formula; symmetry; case; method; remark; result
NbI4; Cmc21; -; r²SCAN+rVV10//rev-vdW-DF2; on a k-mesh that can miss the band edges; theoretical band-gap energy 0.61 eV
SiC; P63mc; In on Si's site at the single Shockley stacking fault (3,1) on (0001), 4H polytype, Zhdanov numbers counted towards the Si face, charge -1; PBEsol on rescaled r²SCAN geometries (VASP); "not checked against measurements; uncertain by about 0.005 eV from the potential step across the fault"; "segregation energy (on the site nearest the fault plane, negative if bound, from the bulk's hexagonal site, from the side of the polar fault on which the guest's energy is lower) 0.023 eV; segregation energy (on the lowest site near the fault, negative if bound, from the bulk's hexagonal site, from the side of the polar fault on which the guest's energy is lower) -0.067 eV"
Ru(0001)-(2×2) with 0.25 ML of O in hcp sites; -; "surface Ru atom (bonded to 9 Ru, and to C of the adsorbate; 1.2 Å below the adsorbate-free surface's top heavy atom; one of 2 alike) beside reacted InMe3 (split into CH3In (on Ru) and 2 × CH3 (on Ru)), adsorption density 0.99 nm⁻²"; r²SCAN+rVV10; other products may be lower; "lower end of the Ru–Ru bond-length range 2.59 Å; longest Ru–Ru bond length 2.71 Å; Ru–C bond length to the adsorbate 2.14 Å"
Ti(N(CH3)2)CpN adsorbed on N/Ti-terminated TiN(100); -; -; rev-vdW-DF2; -; longest C-C bond length in the adsorbate 1.44 Å